Simulation summary

aqueous half-reaction [Ir(NH3)4(H2O)2]⁴⁺ + e⁻ ⇌ [Ir(NH3)4(H2O)2]³⁺
functional: r2SCAN-D4/SMD//B3LYP-D4 with no outer waters and a literature proton hydration energy
remark: the same calculation in ωB97M-V/SMD missed its lab check; the method's mean absolute error on like measurements is 0.26 V
standard reduction potential vs SHE: 2.53 V

the aqueous half-reaction [Fe(OH)2(H2O)4]⁺ + e⁻ ⇌ [Fe(OH)2(H2O)4]
functional: ωB97M-V/SMD//B3LYP-D4 with 12 explicit outer waters
remark: the method's mean absolute error on like measurements is 0.19 V
standard reduction potential vs SHE: 0.33 V

the aqueous half-reaction [Ru(NH3)3(H2O)3]³⁺ + e⁻ ⇌ [Ru(NH3)3(H2O)3]²⁺
functional: ωB97M-V/SMD//B3LYP-D4 with 12 explicit outer waters
remark: the method's mean absolute error on like measurements is 0.19 V
standard reduction potential vs SHE: 0.28 V

aqueous half-reaction [FeCl(H2O)5]²⁺ + e⁻ ⇌ [FeCl(H2O)5]⁺
functional: ωB97M-V/SMD//B3LYP-D4 with 12 explicit outer waters
remark: the method's mean absolute error on like measurements is 0.19 V
standard reduction potential vs SHE: 0.95 V

the aqueous half-reaction [Ru(NH3)6]³⁺ + e⁻ ⇌ [Ru(NH3)6]²⁺
functional: r2SCAN-D4/SMD//B3LYP-D4 with no outer waters and a literature proton hydration energy
remark: the same calculation in ωB97M-V/SMD missed its lab check; the method's mean absolute error on like measurements is 0.26 V
standard reduction potential vs SHE: -0.09 V

aqueous half-reaction [SnF(OH)5]²⁻ + 2 H⁺ + 2 e⁻ ⇌ [SnF(OH)3]²⁻ + 2 H2O
functional: ωB97M-V/C-PCM//B3LYP-D4 with no outer waters
remark: the same calculation in ωB97M-V/SMD missed its lab check
standard reduction potential vs SHE: -0.13 V

the aqueous half-reaction [Ru(NH3)4(H2O)2]³⁺ + e⁻ ⇌ [Ru(NH3)4(H2O)2]²⁺
functional: PBE0-D3(BJ)/SMD//B3LYP-D4 with 12 explicit outer waters
remark: the method's mean absolute error on like measurements is 0.19 V
standard reduction potential vs SHE: 0.04 V

the aqueous half-reaction [Ru(NH3)(H2O)5]³⁺ + e⁻ ⇌ [Ru(NH3)(H2O)5]²⁺
functional: r2SCAN-D4/SMD//B3LYP-D4 with no outer waters and a literature proton hydration energy
remark: the same calculation in ωB97M-V/SMD missed its lab check; the method's mean absolute error on like measurements is 0.26 V
standard reduction potential vs SHE: 0.36 V

the aqueous half-reaction [WO3(OH)]⁻ + 2 H2O + H⁺ + e⁻ ⇌ [WO(OH)4(H2O)]⁻
functional: PBE0-D3(BJ)/SMD//B3LYP-D4 with no outer waters
remark: the same calculation in ωB97M-V/SMD missed its lab check; the method's mean absolute error on like measurements is 0.38 V
standard reduction potential vs SHE: -0.85 V

aqueous half-reaction [Ce(SO4)2(H2O)5] + H2O + e⁻ ⇌ [Ce(SO4)2(H2O)6]⁻, ligand, in any protonation state: sulfate
functional: LC-ωPBE-D3(BJ)/SMD//B3LYP-D4 with no outer waters and a literature proton hydration energy
remark: the same calculation in ωB97M-V/SMD missed its lab check; the method's mean absolute error on like measurements is 0.44 V
standard reduction potential vs SHE: 2.10 V

aqueous half-reaction [MoO(H2O)5]²⁺ + H⁺ + e⁻ ⇌ [Mo(OH)(H2O)5]²⁺
functional: LC-ωPBE-D3(BJ)/SMD//B3LYP-D4 with no outer waters
remark: the same calculation in ωB97M-V/SMD missed its lab check; the method's mean absolute error on like measurements is 0.44 V
standard reduction potential vs SHE: 0.25 V

the aqueous half-reaction [VO2(H2O)4]⁺ + e⁻ ⇌ [VO(OH)2(H2O)2] + H2O
functional: PBE0-D3(BJ)/SMD//B3LYP-D4 with no outer waters and a literature proton hydration energy
remark: the same calculation in ωB97M-V/SMD missed its lab check; the method's mean absolute error on like measurements is 0.38 V
standard reduction potential vs SHE: 0.94 V

aqueous half-reaction [MoCl(OH)3(H2O)2] + H⁺ + e⁻ ⇌ [MoCl(OH)2(H2O)3]
functional: r2SCAN-D4/SMD//B3LYP-D4 with no outer waters
remark: the same calculation in ωB97M-V/SMD missed its lab check; the method's mean absolute error on like measurements is 0.26 V
standard reduction potential vs SHE: -0.66 V

the aqueous half-reaction [Co(OH)3(H2O)3] + e⁻ ⇌ [Co(OH)3(H2O)]⁻ + 2 H2O
functional: PBE0-D3(BJ)/SMD//B3LYP-D4 with no outer waters and a literature proton hydration energy
remark: the same calculation in ωB97M-V/SMD missed its lab check; the method's mean absolute error on like measurements is 0.38 V
standard reduction potential vs SHE: 1.16 V

aqueous half-reaction [Cu(C5H7O2)(H2O)4]⁺ + e⁻ ⇌ [Cu(C5H7O2)(H2O)] + 3 H2O, ligand, in any protonation state: acetylacetonate
functional: ωB97M-V/SMD//B3LYP-D4 with no outer waters and a literature proton hydration energy
remark: this method missed its lab check; the method's mean absolute error on like measurements is 0.49 V
standard reduction potential vs SHE: 0.21 V

formation of [VO(OH)(H2O)4]⁺ by H⁺-coupled single-electron reduction of [VO2(H2O)4]⁺ in water
functional: ωB97M-V/SMD//B3LYP-D4 with no outer waters
remark: this method missed its lab check; the method's mean absolute error on like measurements is 0.49 V
standard reduction potential vs SHE: 1.19 V